Computed values

the Σ9 (114)[1-10] symmetric tilt grain boundary in bcc Mo, pulled along its normal at 0 K with the lateral lattice held, 36-site bicrystal 4.5 Å across at its narrowest with boundaries 14 Å apart, 520 eV cutoff, strain counted from the clean bicrystal's length, tension positive by RPBE (remark: not fully relaxed) → normal stress at 13.5% strain 16.4 GPa, normal stress at 15% strain 15.5 GPa
gas-phase DEA reaction C3H6 + e⁻ → CH3CHCH + H⁻, parent molecule: propene by r2SCAN-D4//ωB97X-D3(BJ) (remark: not checked against measurements) → E_th (thermochemical, 0 K) 3.83 eV
anatase TiO2 supercell of 16 formula units with 1 N and 1 F substituting for O, most stable arrangement identified, unstressed, Pmm2 (No. 25), ideal anatase frame with a ≤ b by r2SCAN+rVV10 (remark: not checked against measurements) → unit-cell edge length a 3.775 angstrom, b 3.792 angstrom, c 9.530 angstrom, volume per f.u. 34.11 Å³
alpha-quartz SiO2 (space group P3221), interstitial B, charge -1, C1 symmetry, local vibrational mode: the highest of 2, mainly a stretch of O-B by r2SCAN (remark: its lab check passed, but had no case like this) → wave number within the harmonic approximation 1462 cm^-1, harmonic LVM frequency for ¹⁰B instead of ¹¹B at the defect B site 1501 cm^-1, harmonic frequency ω with an O atom 1.31 Å away from the defect's B labeled as ¹⁸O instead of ¹⁶O 1428 cm^-1
Si-O bond breaking by HF2⁻ (aqueous, SiO_xN_y cluster model SiF3-OSi(NH2)3), with 3 extra explicit water molecules and 1 M etchant, via an associative route other than the lowest route identified by PBE0-D3(BJ)/SMD//B3LYP-D4 (remark: this method missed its lab check; rough, as a constrained structure stands in for a saddle) → Gibbs energy of activation at 25 °C taken as the largest increase from the reactants or any preceding minimum 60.3 kJ/mol
gaseous InOF⁻, doublet, anion of: fluorooxoindium by ωB97X-D3(BJ) → ω_1 (harmonic, 3 modes in ascending order) 120 cm^-1, ω_2 (harmonic, 3 modes in ascending order) 421 cm^-1, ω_3 (harmonic, 3 modes in ascending order) 493 cm^-1
single gas-phase pair of neutral Cu and Pd atoms, lowest electronic state found, relative to the separated-atom limit by scalar-relativistic CCSD(T) (remark: not checked against measurements) → interatomic potential at 1.6 Å 6.811 eV, interatomic potential at 2 Å -0.526 eV, interatomic potential at 2.2 Å -1.123 eV
amorphous InGaZnO4 of low density (5.24 g/cm³), O atom (bonded to 2 Ga and 1 Zn; 3.16 Å from the defect) at interstitial H (charge -1; as H on metal; nearest metals Zn at 1.7 Å, Zn at 1.8 Å, Zn at 2.9 Å, In at 3.0 Å and Ga at 3.6 Å) by r2SCAN (remark: such values missed their lab check; a learned potential made the glass; usually not the lowest form at this charge; includes a lasting rearrangement of the glass) → ¹⁷O quadrupole coupling constant (C_Q) 5.32 MHz, asymmetry parameter η of the electric field gradient tensor 0.45
TS2 structure for aqueous-phase Ge–Si scission of GeH3-SiH3 (a molecular model of SiGe) by the OH⁻ anion, 3 further explicit waters, etchant at 1 mol/L, direct path with no adduct; at this point: H transfer by ωB97M-V/SMD//B3LYP-D4 → intrinsic atomic orbital (IAO) charge on the Ge center 0.79 e, leaving Si atom charge (IAO) 0.01 e
single W_Si defect 4.1 Å beneath the Si-terminated NbSi2(10-12) surface by BEEF-vdW on rescaled rev-vdW-DF2 geometries (remark: the same calculation in rev-vdW-DF2 missed its lab check on pure metals) → energy to replace one silicon atom with tungsten using the elemental solids as reservoirs 2.41 eV
bare W(110), reaction HfI4 → HfI3* + I* at a full inhibitor layer of pyridine (bound by pyridine → C5H4N* + ½ H2; 4.7 per nm²), less one molecule per cell,, 1.48 nm² cell, gas at 10 Pa by transition-state theory on r2SCAN+rVV10 (remark: not checked against measurements; from a constrained structure, not a true saddle; the inhibitors move aside, over an unknown barrier; the rate leaves out the wait in a deeper state, so may be far too fast; the top may be a constrained point on the way into the layer; with estimated vibrations) → Arrhenius activation energy of the surface reaction starting from the adsorbed state at 250 °C 0.26 eV, log10 of the pre-exponential factor for the reaction from the adsorbed state in s⁻¹ at 250 °C 12.2, log10 k_fwd (k_fwd in s⁻¹, adsorbed reactant) at 250 °C 9.8, log10 of the reverse rate constant in s⁻¹ at 250 °C -8.3, log10 of the reaction probability at 250 °C 0.0
orthorhombic Pca2_1 Hf0.5Zr0.5O2 with Y and Ti on 6.25% and 3.12% of the cation sites and compensating V_O on 1.56% of the O sites, no applied stress, one quasirandom Zr15Hf14Y2TiO63 supercell, lowest-energy route found for polarity inversion of 32 f.u., path unconstrained by r2SCAN+rVV10 (remark: not checked against measurements) → transition-state energy for polarization switching, relative to the initial polar state 26.6 meV per formula unit
dissociative electron capture by gaseous GaCl2(NH3) to form atomic chlorine and GaCl(NH3)⁻ (a loose cluster of fragments) by PBE0-D3(BJ)//ωB97X-D3(BJ) (remark: not checked against measurements) → E_th (thermochemical, 0 K) 2.54 eV
gas-phase reaction SiHBr3 → SiHBr2 + Br by CCSD(T)//PBE0-D3(BJ) → bond dissociation enthalpy (BDE) at 298 K 377.4 kJ/mol
*CH3C(CH2)NCCHN → *CH3C(CH)NCCHN + *H on the Co/Si-terminated CoSi(100) facet by RPBE//rev-vdW-DF2 → forward barrier E_a,fwd, referenced to the adsorbed reactant 0.64 eV
bare TiN(100), reaction Ru(chd)(CO)3 → Ru(chd)(CO)2* + CO* (Ru(chd)(CO)3 = tricarbonyl(1,3-cyclohexadiene)ruthenium) at a full inhibitor layer of pyridine (bound by pyridine → C5H4N* + ½ H2; 4.5 per nm²), less one molecule per cell,, 1.78 nm² cell, gas at 10 Pa by transition-state theory on rev-vdW-DF2//r2SCAN+rVV10 (remark: not checked against measurements; the product can fall back, so it assumes a further step that takes 1 s; with estimated vibrations) → base-10 logarithm of the per-site net rate in s⁻¹ at 150 °C, assuming no competing reactions -19.3, base-10 logarithm of the per-site net rate in s⁻¹ at 250 °C, assuming no competing reactions -18.5, base-10 logarithm of the per-site net rate in s⁻¹ at 350 °C, assuming no competing reactions -17.9
Si(100)-(2×1), with one H on each dimer atom, band of the antisymmetric deformation of CH3 bonded to N (the higher in wavenumber of 2 such; one mode per cell) at the reacting site after the step Si-H* + Hf(NEtMe)4 → Si-NEtMe* + HfH(NEtMe)3, 1.2 nm² cell by PBEsol (remark: not checked against measurements; the product may have lower forms; rough, from few k-points) → sum of the two in-plane components of the infrared intensity per cell 27 km/mol
hexagonal gallium nitride, lithium interstitial (Li_{i}), charge state +1 by PBEsol → lithium–nitrogen separation for the 4th to 6th closest neighbouring nitrogen atoms 2.58 angstrom, Li–N stretching force constant for the 4th to 6th nearest N atoms -0.8 eV/Å²
Si-substituted perovskite SrTiO3 (1 Si on Ti sites per 8 formula units), R-3 phase, no external stress by HSE06 on r2SCAN+rVV10 geometries (remark: not checked against measurements) → theoretical energy gap 3.36 eV
m-hafnium oxide, tungsten substituting for hafnium (W_{Hf}), -1 charge state, S = 3/2, symmetry close to C1 by r2SCAN on HSE06 geometries → summed spin population Σρ(Hf) 0.15 electrons, summed spin population Σρ(O) 0.65 electrons, summed spin population Σρ(W) 2.20 electrons
gas-phase dissociative ionization e⁻ + MoO(acac)2 → Mo(acac)2⁺ + O + 2 e⁻, acac: acetylacetonato by r2SCAN-D4//ωB97X-D3(BJ) (remark: not checked against measurements) → E_th (thermochemical, 0 K) 11.71 eV
NiAl (space group Pm-3m), step along [001] on the (110) surface, unreconstructed, one layer high, from the vicinal (320) surface with terraces 10.1 Å wide, lowest-energy edge termination in PBEsol at midway chemical potentials, whose least coordinated atom is Al with 8 neighbours, with 0.5 more Al atoms per period than the crystal and its terraces would have by LDA on rescaled PBEsol geometries (remark: such dipoles came out smaller than the few measured ones) → step-induced dipole moment μ per edge repeat (μ > 0 lowers the work function) 0.266 D
amorphous InZnO_x (In/Zn = 1/3), O atom (of a hydroxyl; neighbours Zn at 2.05 Å (which has 4 O), In at 2.21 Å (6 O), Zn at 2.25 Å (5 O); H at 0.989 Å; 0.99 Å from the defect) at interstitial H (charge -1; as a hydroxyl; nearest metals Zn at 2.0 Å, Zn at 2.2 Å, Zn at 2.6 Å, In at 2.6 Å and Zn at 2.7 Å) by r2SCAN ΔSCF (remark: a learned potential made the glass; it may ionize in a larger cell; metals trap two of the electrons, and in HSE06 such forms are almost never as stable as charge +1; without the cell's charged background, about 0.2 eV higher per unit of positive charge) → O 1s chemical shift in binding energy, referenced to the average of all O sites in the defect-free film 0.58 eV
unimolecular decomposition of OAc(g) to CH3CO(g) and O(g), parent molecule: the neutral radical of the acetato ligand by ωB97M-V//ωB97X-D3(BJ) (remark: not checked against measurements) → BDE at 0 K 4.37 eV